| crystal | space group | functional | DOS near E_F (about ±0.2 eV) [states/eV per atom] |
|---|---|---|---|
| lanthanum hexaboride (LaB6) | Pm-3m, #221 | PBEsol | 0.135 |